formula & space group & case & method & remark & result \\
\hline
pair of neutral Cd and Ta atoms in vacuum & - & ΔE = E$_{pair}$ − ΣE_atom, lowest electronic state identified & scalar-relativistic Hartree-Fock & not checked against measurements & interaction energy (0.4 Å apart) 7846.5 eV; interaction energy (0.45 Å apart) 5410.5 eV; interaction energy (0.5 Å apart) 3824.6 eV; interaction energy (0.6 Å apart) 2065.6 eV; interaction energy (0.7 Å apart) 1184.1 eV; interaction energy (0.8 Å apart) 694.1 eV \\
reaction RuCp2* → Ru(cyclo[CCHCHCHCH])(Cp)* + H* on Ru(10-11) & - & - & harmonic transition-state theory on optB88-vdW//rev-vdW-DF2 & the same calculation in rev-vdW-DF2 missed its lab check on barriers & log10 of the forward rate constant in s⁻¹ (200 °C) 9.6; log10 of the forward rate constant in s⁻¹ (300 °C) 10.2; log10 of the forward rate constant in s⁻¹ (400 °C) 10.6; log10 of the backward rate constant in s⁻¹ (300 °C, per site at unit coverages) -16.1; log10 of the reaction probability per collision from the gas (300 °C) 0.0 \\
rutile cell of 8 TiO$_{2}$ formula units in which germanium replaces 1 of the titanium atoms & - & (101) epi layer, fully strained to SnO$_{2}$, sp. gr. P1 & r2SCAN+rVV10 & not checked against measurements & mean bond length of Ti 1.944 Å; shortest bond of Ti 1.847 Å; effective coordination number of Ti 5.2; largest displacement of Ti from its ideal site 0.21 Å; mean bond length of Ge 1.905 Å; shortest bond of Ge 1.868 Å \\
reaction MoH2Cp2* → MoH2(Cp)* + (Cp)* on Mo(321) & - & - & RPBE//rev-vdW-DF2 & this method puts whole depositions too far uphill & reaction energy (each species adsorbed separately) -1.50 eV \\
reduced-density amorphous InGaZnO$_{4}$ (ρ = 5.53 g cm⁻³) & - & H atom (of a hydroxyl; nearest O at 0.971 and 2.37 Å; its O has Zn at 2.19 Å (which has 4 O), In at 2.20 Å (5 O), In at 2.28 Å (6 O)) at an O vacancy holding two H (charge +2; as one H on metal and a hydroxyl; the missing O was bonded to 1 In and 2 Ga; nearest metals Ga at 1.7 Å, In at 2.2 Å, Ga at 2.5 Å, Zn at 3.0 Å and Ga at 3.5 Å) & HSE06 on r2SCAN geometries & such values missed their lab check, which had only other elements; a learned potential made the glass & quadrupole coupling C_Q of ²H 0.289 MHz; field-gradient asymmetry η 0.04 \\
InAs & F$\bar{4}$3m, cubic & APB on (110), with in-plane displacement from the ideal configuration, n-type, carrier density 10×10²⁰ cm⁻³ & r2SCAN & not checked against measurements & fault energy 413 mJ/m² \\
the reaction AlH(CH3)2F* + RuF4* → Ru(CH3)F4* + AlH(CH3)F* on Al-terminated RuAl(100) & - & - & optB88-vdW//rev-vdW-DF2 & this method puts whole depositions too far uphill & reaction energy (each species adsorbed separately) 0.25 eV \\
pair of neutral Kr and Lu atoms in vacuum & - & ΔE = E$_{pair}$ − ΣE_atom, lowest electronic state identified & scalar-relativistic LDA & not checked against measurements & interaction energy (2.4 Å apart) 0.892 eV; interaction energy (2.6 Å apart) 0.365 eV; interaction energy (2.8 Å apart) 0.114 eV; interaction energy (3 Å apart) -0.005 eV; interaction energy (3.25 Å apart) -0.070 eV; interaction energy (3.5 Å apart) -0.090 eV \\
WSi$_{2}$ & I4/mmm, tetragonal & Li-for-Si substitution (Li$_\text{Si}$), Δμ$_{i}$ ≤ 0 and vacancy E$_{f}$ ≥ 0 as the only bounds on the rich limits, no limits from other compounds & RPBE on r2SCAN geometries & not checked against measurements; may not be converged with the cell's size & solution energy (W-rich, Li from bulk Li) 0.17 eV; solution energy (Si-rich, Li from bulk Li) 0.63 eV \\
LaGa6 & P4/nbm & r2SCAN structure & LAK & - & product ρλ of resistivity and mean free path (constant mean free path, along a) 24.5 ×10⁻¹⁶ Ω m²; product ρλ of resistivity and mean free path (constant mean free path, along c) 71.8 ×10⁻¹⁶ Ω m²; product ρλ of resistivity and mean free path (constant mean free path, from the conductivity's mean over directions) 31.4 ×10⁻¹⁶ Ω m² \\
SnH$_{3}$⁻ + SiH$_{3}$⁺ ion-pair channel of gas-phase SnH$_{3}$(SiH$_{3}$) under electron impact & - & - & ωB97M-V//ωB97X-D3(BJ) & not checked against measurements & thermochemical threshold energy at 0 K 8.97 eV \\
gas-phase dissociation SiMe2(iBu)⁺ → SiMe2 + iBu⁺ (rearranged) & - & - & ωB97M-V//ωB97X-D3(BJ) & not checked against measurements & dissociation energy at 0 K 3.02 eV \\